DFT results

Within optB88-vdW//r2SCAN+rVV10, MoOCl4 adsorbed on a full inhibitor layer of pyridine (bound by pyridine → C5H4N* + ½ H2; 4.7 per nm²), less one molecule per cell, on clean W(110) (surface cell area 1.48 nm²) (remark: not checked against measurements; the inhibitors move aside, over an unknown barrier) is found to have a molecular adsorption energy (negative if bound) of -2.32 eV. An O atom (of a hydroxyl; neighbours In at 2.23 Å (which has 6 O), In at 2.25 Å (6 O); H at 0.986 Å; 0.99 Å from the defect) at interstitial H (charge -1; as a hydroxyl; nearest metals Ga at 2.3 Å, In at 2.6 Å, In at 2.7 Å, Ga at 2.7 Å and In at 2.9 Å) in amorphous indium gallium zinc oxide with an atomic ratio of In:Ga:Zn = 2:2:1 was studied in r2SCAN (remark: such values missed their lab check; a learned potential made the glass; the structure isn't a minimum in HSE06; metals trap two of the electrons, and in HSE06 such forms are almost never as stable as charge +1), where its ¹⁷O quadrupole coupling constant (C_Q) equals -4.98 MHz and its electric field gradient asymmetry parameter equals 0.28. the reaction of HF with SiH₃(GeH₃) in water to give SiH₃F and GeH₄ (1 M undissociated species in pure water, implicit solvent only) was studied in PBE0-D3(BJ)/SMD//B3LYP-D4 (remark: checked against only a few measurements; the continuum hydrates HF too weakly), where its reaction Gibbs energy ΔrG at 25 °C equals -81.8 kJ/mol. Carbon replacing oxygen in monoclinic HfO₂ in P2₁/c (on O bonded to 4 Hf at 2.20 Å on average, magnetization 1 μB per cell at charge -1 and 0 μB per cell at charge -2) was studied in HSE06 (remark: one charge is never the lowest (negative U); such energies were too low in their lab check), where its classical (Franck-Condon) emission energy for radiative electron capture at charge -1 equals 1.75 eV and its optical ionization energy (vertical) for electron detrapping from charge -2 equals 3.70 eV.